DFT results

Measurements on unstrained Co (fcc, Fm-3m) find a saturation moment per atom of 1.7 μB (approximate value). According to PW91, face-centered cubic Co (biaxial ε∥ = +1.2%, (001) plane) has a magnetization M of 1.7 Bohr magnetons per atom.

As measured, HfO2 (amorphous) has a band gap of 5.7 eV (electron energy loss spectroscopy). According to DFT-HSE06, rutile HfO₂ has a computed bandgap energy of 5.6 eV.

At the MACE-MPA-0 (machine-learned potential) level, cubic HfNiGe (space group F4̄3m) shows an average volume per atom of 17 Å³/atom.

At the MACE-MPA-0 (machine-learned potential) level, cubic Na₂WO₄ (space group Fd3̄m) (biaxial ε∥ = +2.4%, (001) plane) shows an E(ε) − E(0) of 4.373 meV atom⁻¹ and an average in-plane stress (tensile positive) of 1.878 GPa.

According to DFT-PBE, trigonal Hf₂W₂AlC₃ (space group P3̄m1) (biaxial ε∥ = -3%, (0001) plane) has a density of states within about 0.4 eV of the Fermi energy of 0.379 states/eV per atom, an E(ε) − E(0) of 35.31 meV atom⁻¹ and an average in-plane stress (tensile positive) of -14.32 GPa.

At the DFT (LDA) level, monoclinic ScInN₂ (space group P2/m) shows a computed bandgap energy of 1.5 eV.

At the DFT-PBE level, cubic Cr₄GaS₈ (space group F4̄3m) (at the lattice parameters of V₄GaS₈) (remark: doubtful) shows a density of states within about 0.4 eV of the Fermi energy of 0.315 states/eV per atom and a near-EF spin polarization of 78.87 %.

At the DFT-PBE level, orthorhombic Zn₃Al₂Ge₃N₈ (space group Cmm2) shows a computed bandgap energy of 0.0 eV.

According to PBE+D3, 2H-CuAlO2 (space group P63/mmc) has a computed minimum direct band gap of 2.513 eV.

At the DFT-PBE level, orthorhombic Ni₂InAs (space group Pmn2₁) (remark: doubtful: it includes the strain energy of another functional's geometry) shows a formation energy per atom of -0.2 eV per atom.

According to rigid-ion Morse (force field), rhombohedral Ba₂Zr₂Ti₃O₁₂ (space group R3̄) (uniaxial [112̄0] strain of +4.5%) has an average volume per atom of 14 Å³/atom.

At the PBE+D3(BJ) level, rhombohedral AsSbSTe₂ (space group R3m) shows an average volume per atom of 26 Å³/atom.

At the r²SCAN+rVV10 level, hexagonal CsMgCl₃ (space group P6₃/mmc) (uniaxial [0001] strain of +1.5%) shows a reciprocal of the direction-averaged inverse hole effective mass of 1.885 mₑ, an E(ε) − E(0) of 0.976 meV atom⁻¹ and a longitudinal stress in uniaxial tension (+) or compression (−) of 0.917 GPa.

At the DFT-PBEsol level, tetragonal MnCo₄Ni₃ (space group P4̄m2) (biaxial ε∥ = -1.6%, (100) plane) shows an average volume per atom of 10 Å³/atom.

At the PBE0@PBE level, In4Se3S (space group Pm) shows a computed bandgap energy of 1.7 eV.

According to DFT-PBEsol, WMoSe3Te (space group P3m1) (-0.75% uniaxial strain along [11-20]) has a computed minimum direct band gap of 0.948 eV.

According to DFT-PBE, tetragonal Hg₂SSe (space group P4̄m2) (uniaxial [001] strain of -0.5%) has a lowest optical-branch frequency at the BZ center (negative for an imaginary mode) of 12.90 cm-1.

At the PBE+D3(BJ) level, Ga4Se3S (space group R3m) (-0.8% biaxial strain in the (0001) plane) shows an E(ε) − E(0) of 1.245 meV atom⁻¹ and an average in-plane stress (tensile positive) of -0.954 GPa.

In experiments on CoPt (P4/mmm), the formation enthalpy is -26.8 kJ/mol, or -0.139 eV/atom (ordered). According to DFT-PBE, Bh CoPt has a formation energy per atom of 0.0 eV per atom.

At the DFT-PBE level, trigonal SnPbSi (space group P3m1) shows an average volume per atom of 33 Å³/atom.

At the GFN1-xTB (tight binding) level, trigonal PtS₂ (space group P3̄m1) shows a lowest optical-branch frequency at the BZ center (negative for an imaginary mode) of -233.9 cm-1.

At the PW91 level, rhombohedral Hg₂SeTe (space group R3̄m) shows a density of states within about 0.2 eV of the Fermi energy of 0.602 states/eV per atom and an avg. Fermi velocity vF of 6.097 10⁵ m/s.

At the PET-MAD-S 1.6 (machine-learned potential) level, Al5C3As (space group P63mc) shows an elastic constant C44 of 55.35 GPa.

Experiment gives TiZrO4 (orthorhombic, Pbcn) a density of 5.15 g/cm³ (theoretical density from unit cell). According to DFT-PBEsol, TiZrO4 (space group R-3m) has an a of 3.515 Å, a c lattice constant of 16.80 Å, a crystallographic density Dx of 5.628 g cm⁻³ and a mean nearest-neighbour (NN) spacing of 2.088 Å.